Computed values

At the DFT-PBEsol level, Fe₂Si (diiron silicide) in P3̄m1, #164 shows a magnetization M of 0.67 μB/atom.

When NaI (Fm-3m) is measured, the ionisation energy is 7.3 eV (photoemission threshold). At the HSEsol level, the (110) surface of NaI in Fm-3m (9.0 Å film) shows a VBM depth below vacuum of 6.44 eV.

At the DFT-PBEsol level, ordered PtGe₀.₅Si₀.₅(100) surface in Pmn2₁, #31 (7.3 Å thick film) shows a surface energy per unit area of 1.52 J/m^2.

At the DFT-PBEsol level, ordered Sn₀.₅Si₀.₂₅Ge₀.₂₅O₂ in Imm2, #44 shows a v_t (polycrystal) of 3.958 km/s and a Debye temperature (elastic) of 602.4 K.

According to DFT-PBE, a neutral missing Zn atom in magnesium zinc oxide (Mg₂ZnO₃) in P3̄m1, #164 (24-atom host supercell, chemical potentials taken from the elemental phases) (remark: doubtful: it includes the strain energy of another functional's geometry) has a defect formation energy of 5.03 eV.

According to DFT (LDA), a (112̄0) slab of barium calcium antimonide (BaCa₂Sb₂) in P3̄m1, #164 (10.2 Å thick film) has a conduction band minimum below the vacuum level of 2.84 eV.

According to DFT-PBEsol, TeSe in C2 has a calculated ε(lowest unoccupied) − ε(highest occupied) of 0.082 eV.

According to DFT-r2SCAN, the (010) surface of Lu2YN3 in Immm (7.2 Å film) has a conduction band minimum below the vacuum level of 2.66 eV.

According to GLLB-SC, tin zinc sulfide (SnZnS₂) in R3m, #160 has a calculated lowest direct bandgap of 2.030 eV.

At the DFT-PBEsol level, a neutral missing Ge atom (site 12 of 15) in ordered Si₀.₀₆₂₅Ge₀.₉₃₇₅ in P3m1, #156 (supercell size: 48 atoms) shows a calculated ε(lowest unoccupied) − ε(highest occupied) of 0.000 eV.

At the DFT (LDA) level, a neutral Zr interstitial in Zr4H7O in P-43m (24-atom cell) shows a N(E) within ~0.4 eV of E_F of 0.253 states/eV per atom.

At the DFT-PBEsol level, ruthenium palladium nickel germanide (RuPd₂NiGe₂) in P4̄m2, #115 shows a ΔE_f of -0.33 eV atom⁻¹.

According to DFT-r2SCAN, C-site B (next to 2 Si and 2 Sn) in Sn₄Si₄C₅Ge₃ in Pm, #6 (substitution level 1/10) has a N(E) within ~0.4 eV of E_F of 0.085 states/eV per atom.

At the DFT-PBEsol level, neutral Li at an interstitial site in Al₃PAs₂ in P3m1, #156 (supercell size: 24 atoms) shows a calculated largest E_g near the Fermi energy of 1.180 eV and a calculated ε(lowest unoccupied) − ε(highest occupied) of 0.000 eV.

At the GFN1-xTB (tight binding) level, In3Ga3Al2N8 in Pm shows a ΔH_mix relative to Ga₃AlN₄ (Pmc21) and In₃AlN₄ (Pmc21) of -49.61 meV per atom.

According to DFT (LDA), a neutral Cu vacancy in WMoCuAl5 in P4/mmm (32-atom cell, from the pure elements) (remark: doubtful: it includes the strain energy of another functional's geometry) has a defect formation energy of 1.65 eV.